ordered GaP<sub>0.5</sub>Sb<sub>0.5</sub> (11-20) (P3m1, #156), 4.1 Å film | PBEsol | conduction band minimum below the vacuum level: 3.88 eV
BiNaS<sub>2</sub> (11-20) (R-3m, #166), 6.1 Å film | optB88-vdW | conduction band minimum below the vacuum level: 4.10 eV
ordered PbSe<sub>0.5</sub>Te<sub>0.5</sub> (11-20) (R-3m, #166), 9.0 Å film | PBE | conduction band minimum below the vacuum level: 3.74 eV
Ge<sub>3</sub>H, sheet | LDA | conduction band minimum below the vacuum level: 4.07 eV
MgGeO<sub>3</sub> (100) (C2/m, #12), 6.2 Å film | PBEsol | conduction band minimum below the vacuum level: 4.28 eV
rock-salt ZnO (001) (Fm-3m, #225), 12.8 Å film | HSE06@PBE | conduction band minimum below the vacuum level: 3.99 eV; vs lab value: ZnO (wurtzite, P63mc): electron affinity 4.35 eV
wurtzite AlN (P63mc), (11-20) surface, 9.4 Å film | PBE | conduction band minimum below the vacuum level: 2.87 eV; vs lab value: AlN (wurtzite, P63mc): electron affinity 1.9 eV (298 K)
wurtzite InP (10-10) (P6<sub>3</sub>mc, #186), 3.6 Å film | PBE | conduction band minimum below the vacuum level: 3.61 eV; vs lab value: InP (F-43m): electron affinity 4.4 eV (approximate value)
zinc-blende CdSe (F-43m), (110) surface, 13.1 Å film | PBE+D3(BJ) | conduction band minimum below the vacuum level: 4.57 eV; vs lab value: CdSe (hexagonal, P63mc): electron affinity 4.95 eV
ordered Ga<sub>0.5</sub>In<sub>0.5</sub>As<sub>0.5</sub>Sb<sub>0.5</sub> (11-20) (P3m1, #156), 6.6 Å film | PBE | conduction band minimum below the vacuum level: 4.27 eV
rutile-type ZrO<sub>2</sub> (100) (P4<sub>2</sub>/mnm, #136), 7.4 Å film | PBE | conduction band minimum below the vacuum level: 3.92 eV; vs lab value: ZrO2 (phase not stated): electron affinity 2.5 eV
BiSbSTe2 (R3m), sheet, 2 layers | LDA (remark: doubtful) | conduction band minimum below the vacuum level: 4.37 eV